[HSE06 on r2SCAN geometries] low-density amorphous InGaZnO4 (5.24 g/cm³), metal atom (of those within 4 Å) whose 1s level changes most at interstitial H (charge +1) (remark: such values missed their lab check; a learned potential made the glass; some sites include a lasting rearrangement of the glass): ⁶⁷Zn nuclear quadrupole coupling constant C_Q (mean absolute value, 16 sites with Zn in that position) = 32.7 MHz, 16-site minimum of the magnitude of C_Q = eQV_zz/h for Zn-67 where the atom in question is Zn = 13.3 MHz, largest absolute ⁶⁷Zn quadrupole coupling constant C_Q among 16 sites occupied by Zn = 51.3 MHz, 1σ dispersion in the magnitude of C_Q (e²qQ/h) for ⁶⁷Zn over 16 zinc sites = 11.3 MHz, magnitude of the ⁶⁷Zn quadrupole coupling constant C_Q (e²qQ/h), mean of 12 sites bonded to 4 O = 27.3 MHz
[HSE06 on r2SCAN geometries] amorphous In-Ga-Zn oxide (In:Ga:Zn = 2:1:1), metal atom (of those within 4 Å) whose 1s level changes most at interstitial H (charge +1) (remark: such values missed their lab check; a learned potential made the glass; some sites aren't minima in HSE06; some sites include a lasting rearrangement of the glass): ⁶⁷Zn nuclear quadrupole coupling constant C_Q (mean absolute value, 7 sites with Zn in that position) = 32.3 MHz, 7-site minimum of the magnitude of C_Q = eQV_zz/h for Zn-67 where the atom in question is Zn = 9.1 MHz, largest absolute ⁶⁷Zn quadrupole coupling constant C_Q among 7 sites occupied by Zn = 52.0 MHz, 1σ dispersion in the magnitude of C_Q (e²qQ/h) for ⁶⁷Zn over 7 zinc sites = 17.3 MHz
[LAK on r2SCAN geometries] amorphous In-Zn oxide (In:Zn = 1:2), metal atom (of those within 4 Å) whose 1s level changes most at an O vacancy (charge +2) (remark: such values missed their lab check; a learned potential made the glass; some sites include a lasting rearrangement of the glass): ⁶⁷Zn nuclear quadrupole coupling constant C_Q (mean absolute value, 22 sites with Zn in that position) = 45.6 MHz, 22-site minimum of the magnitude of C_Q = eQV_zz/h for Zn-67 where the atom in question is Zn = 12.1 MHz, largest absolute ⁶⁷Zn quadrupole coupling constant C_Q among 22 sites occupied by Zn = 56.4 MHz, 1σ dispersion in the magnitude of C_Q (e²qQ/h) for ⁶⁷Zn over 22 zinc sites = 12.6 MHz, magnitude of the ⁶⁷Zn quadrupole coupling constant C_Q (e²qQ/h), mean of 15 sites bonded to 3 O = 51.9 MHz, magnitude of the ⁶⁷Zn quadrupole coupling constant C_Q (e²qQ/h), mean of 7 sites bonded to 4 O = 32.1 MHz
[r2SCAN] a-GaZnO (Ga:Zn = 1:2), nearest metal to an H on metal at an O vacancy holding one H (charge -1; with two electrons trapped on metals) (remark: such values missed their lab check; a learned potential made the glass; some sites may ionize in a larger cell; some sites include a lasting rearrangement of the glass; most sites are probably less stable than at charge +1): ⁶⁷Zn nuclear quadrupole coupling constant C_Q (mean absolute value, 13 sites with Zn in that position) = 25.3 MHz, 13-site minimum of the magnitude of C_Q = eQV_zz/h for Zn-67 where the atom in question is Zn = 7.1 MHz, largest absolute ⁶⁷Zn quadrupole coupling constant C_Q among 13 sites occupied by Zn = 56.0 MHz, 1σ dispersion in the magnitude of C_Q (e²qQ/h) for ⁶⁷Zn over 13 zinc sites = 13.1 MHz, absolute ⁷¹Ga C_Q (mean of 10 sites where that metal is Ga) = 21.8 MHz, absolute ⁷¹Ga C_Q (lowest of 10 sites where that metal is Ga) = 11.6 MHz
[HSE06 on r2SCAN geometries] amorphous indium gallium zinc oxide with an atomic ratio of In:Ga:Zn = 2:1:3, nearest metal to an H on metal at an O vacancy holding two H (charge 0) (remark: such values missed their lab check; a learned potential made the glass): ⁶⁷Zn nuclear quadrupole coupling constant C_Q (mean absolute value, 6 sites with Zn in that position) = 29.1 MHz, 6-site minimum of the magnitude of C_Q = eQV_zz/h for Zn-67 where the atom in question is Zn = 11.1 MHz, largest absolute ⁶⁷Zn quadrupole coupling constant C_Q among 6 sites occupied by Zn = 58.5 MHz, 1σ dispersion in the magnitude of C_Q (e²qQ/h) for ⁶⁷Zn over 6 zinc sites = 15.8 MHz
[HSE06 on r2SCAN geometries] amorphous indium gallium zinc oxide with an atomic ratio of In:Ga:Zn = 3:1:1, metal with a share of the trapped electrons at interstitial H (charge -1; with two electrons trapped on metals) (remark: such values missed their lab check; a learned potential made the glass; most sites may ionize in a larger cell; some sites aren't minima in HSE06; some sites include a lasting rearrangement of the glass; most sites are probably less stable than at charge +1): ⁶⁷Zn nuclear quadrupole coupling constant C_Q (mean absolute value, 8 sites with Zn in that position) = 21.5 MHz, 8-site minimum of the magnitude of C_Q = eQV_zz/h for Zn-67 where the atom in question is Zn = 10.7 MHz, largest absolute ⁶⁷Zn quadrupole coupling constant C_Q among 8 sites occupied by Zn = 34.1 MHz, 1σ dispersion in the magnitude of C_Q (e²qQ/h) for ⁶⁷Zn over 8 zinc sites = 8.1 MHz
[r2SCAN] amorphous In-Ga-Zn oxide (In:Ga:Zn = 3:1:2), nearest metal to an H on metal at an O vacancy holding two H (charge 0) (remark: such values missed their lab check; a learned potential made the glass; some sites include a lasting rearrangement of the glass): ⁶⁷Zn nuclear quadrupole coupling constant C_Q (mean absolute value, 5 sites with Zn in that position) = 22.6 MHz, 5-site minimum of the magnitude of C_Q = eQV_zz/h for Zn-67 where the atom in question is Zn = 10.6 MHz, largest absolute ⁶⁷Zn quadrupole coupling constant C_Q among 5 sites occupied by Zn = 35.4 MHz, 1σ dispersion in the magnitude of C_Q (e²qQ/h) for ⁶⁷Zn over 5 zinc sites = 9.5 MHz
[HSE06 on r2SCAN geometries] amorphous indium gallium zinc oxide with an atomic ratio of In:Ga:Zn = 1:2:1, metal with a share of the trapped electrons at interstitial H (charge -1; with two electrons trapped on metals) (remark: such values missed their lab check; a learned potential made the glass; some sites may ionize in a larger cell; some sites include a lasting rearrangement of the glass; most sites are probably less stable than at charge +1): ⁶⁷Zn nuclear quadrupole coupling constant C_Q (mean absolute value, 10 sites with Zn in that position) = 24.0 MHz, 10-site minimum of the magnitude of C_Q = eQV_zz/h for Zn-67 where the atom in question is Zn = 14.2 MHz, largest absolute ⁶⁷Zn quadrupole coupling constant C_Q among 10 sites occupied by Zn = 37.2 MHz, 1σ dispersion in the magnitude of C_Q (e²qQ/h) for ⁶⁷Zn over 10 zinc sites = 8.0 MHz